DFT results

Ca6LaPt3 in P63mc, (10-12) surface by r2SCAN → specific surface energy 0.71 J/m²